DFT results

With r²SCAN+rVV10, we obtain for an N atom (bonded to 2 C and Si, and to Zr of the surface) of intact adsorbed SiH2(NEt2)2 on clean monoclinic ZrO2(-111) surface (adsorbate coverage of 0.75 per nm²) a N-C bond length (min) of 1.49 Å, a largest bond length d(N–C) of 1.50 Å, a bond distance R(N–Si) of 1.84 Å, a distance from adsorbate N to the bonded surface Zr atom of 2.50 Å and a height h above the top non-H atom of the adsorbate-free slab of 1.2 Å.